Calculated properties

With HSE06, we obtain for a Li-for-Ge substitution (LiGe) in zinc-blende GeSi a distance from the Li atom to its nearest neighbour, Si (charge +1) of 2.40 Å, a displacement of the Li atom from the lattice site (charge +1) of 0.88 Å, a distance from the Li atom to its nearest neighbour, Si (charge 0) of 2.40 Å, a displacement of the Li atom from the lattice site (charge 0) of 0.34 Å, a distance from the Li atom to its nearest neighbour, Ge (charge -1) of 2.52 Å and a displacement of the Li atom from the lattice site (charge -1) of 2.24 Å.
With DD-RSH-CAM, we obtain for Li on Si's site in GeSi3 in P-4m2 (an ordered alloy, on the 2g site with 2 Si + 2 Ge neighbours at a mean 2.38 Å) (remark: this charge state isn't settled) a distance from the Li atom to its nearest neighbour, Si (charge +1) of 2.48 Å and a displacement of the Li atom from the lattice site (charge +1) of 0.46 Å.